Calculated properties

Task: estimate the SCAN+rVV10 result for the (100) surface plane of ZrMoN (zirconium molybdenum nitride) (P4/nmm, No. 129) (8.0 Å film).
Answer: WF 3.4 eV

Task: estimate the HSE result for the (100) surface plane of Pd₃S (palladium sulfide) (Cmcm, No. 63) (7.3 Å film).
Answer: calculated bandgap energy 0.0 eV